First-principles data

[r2SCAN+rVV10 with HSE06 band edges] Si(110) on an Y6WO12(11-20) substrate: band offset VBM(Si) − VBM(Y6WO12) = 1.93 eV, band offset CBM(Si) − CBM(Y6WO12) = -1.37 eV